{"compound": "YLuLa₂O₆", "space_group": "No. 164", "method": "SG4", "cell volume per atom [Å3/atom]": 16}